[HSE06+D3] C₁₀H₈N₂ [P2₁/c, #14], at 1.5 GPa: mean electron effective mass = 4.27 m_e